Computed values

Formula, Space group, Functional, Result
NbTaAsP, #44, PET-OMat-S (machine-learned potential), bulk modulus B 181 GPa
Zn2Sn2As3P, C2, DFT (r2SCAN), formation energy per atom -0.3 eV atom⁻¹